a CuInP2S6-type monolayer of CuBiP2S6 (in a form that is antipolar, with alternate rows of cells reversed, on the polar form's lattice) was studied in r2SCAN+rVV10 (remark: not checked against measurements), where its energy difference from the polar phase equals 3.2 meV per 10-atom cell.

Within r²SCAN, monolayer CuGaP<sub>2</sub>Se<sub>6</sub> with a CuInP<sub>2</sub>S<sub>6</sub>-type structure (without the polar distortion, at its own equilibrium lattice) (remark: not checked against measurements) is found to have an energy difference from the polar phase of 123.19 meV per 10-atom cell.

monolayer CuAlP<sub>2</sub>Se<sub>6</sub> with a CuInP<sub>2</sub>S<sub>6</sub>-type structure (antipolar form with alternate rows of cells pointing opposite ways, on the polar phase's lattice) was studied in LDA (remark: not checked against measurements), where its energy difference from the polar phase equals -76.9 meV per 10-atom cell.

monolayer AgBiP<sub>2</sub>Se<sub>6</sub> with a CuInP<sub>2</sub>S<sub>6</sub>-type structure (without the polar distortion, at its own equilibrium lattice) was studied in LDA (remark: not checked against measurements), where its energy difference from the polar phase equals 66.04 meV per 10-atom cell.